Simulation summary

At the ωB97M-V//ωB97X-D3(BJ) level, gaseous IrMe⁺ (quartet, cation of: methyliridium) (remark: the doublet is spin-contaminated, so the true gap may differ much) shows a doublet–quartet electronic energy gap (ED − EQ) of 0.38 eV.

According to r2SCAN-D4//ωB97X-D3(BJ), gaseous TaEt⁺ (quartet, rearranged, cation of: ethyltantalum) (remark: the doublet is spin-contaminated, so the true gap may differ much) has a doublet–quartet electronic energy gap (ED − EQ) of 0.31 eV.

At the PBE0-D3(BJ)//ωB97X-D3(BJ) level, gaseous OsF4⁺ (quartet, cation of: osmium tetrafluoride) (remark: a ground state's spin is unsure) shows a doublet–quartet electronic energy gap (ED − EQ) of 0.09 eV.

According to B2GP-PLYP-D3(BJ)//ωB97X-D3(BJ), gaseous IrS (name: iridium monosulfide) (remark: the doublet is spin-contaminated, so the true gap may differ much) has a doublet–quartet electronic energy gap (ED − EQ) of 0.48 eV.

According to r2SCAN-D4//ωB97X-D3(BJ), gaseous OsCl3 (name: osmium trichloride) has a doublet–quartet electronic energy gap (ED − EQ) of 0.46 eV.

According to B2GP-PLYP-D3(BJ)//ωB97X-D3(BJ), gaseous CoBr(CO)2⁺ (quartet, cation of: bromodicarbonylcobalt) has a doublet–quartet electronic energy gap (ED − EQ) of 0.41 eV.

According to B2GP-PLYP-D3(BJ)//ωB97X-D3(BJ), gaseous Mo(PF3)⁻ (quartet, anion of: (trifluorophosphine)molybdenum) (remark: the doublet is spin-contaminated, so the true gap may differ much; a ground state's spin is unsure) has a doublet–quartet electronic energy gap (ED − EQ) of 0.02 eV.

At the PBE0-D3(BJ)//ωB97X-D3(BJ) level, gaseous TaF(OH) (name: fluoro(hydroxo)tantalum) (remark: the doublet is spin-contaminated, so the true gap may differ much; a ground state's spin is unsure) shows a doublet–quartet electronic energy gap (ED − EQ) of 0.15 eV.